First-principles data

Calculations on monoclinic Pt2Ni6GeSi7 (space group Pm) with SevenNet-0 (machine-learned potential) yield an incompressibility of 152 GPa.